DFT results

wurtzite GaN, stress-free by G0W0@r2SCAN on r2SCAN+rVV10 geometries (remark: the same calculation in HSE06 missed its lab check) → calculated band gap 3.60 eV
polar orthorhombic (Pca21) ZrO<sub>2</sub> with Sb on 12.5% of the cation sites and compensating vacancies on 3.12% of the O sites, stress-free, one quasi-random Zr28Sb4O62 cell, uniform polarization reversal with the polar and spacer layers swapping roles by HSE06 on r2SCAN+rVV10 geometries → calculated band gap (at the transition state) 3.20 eV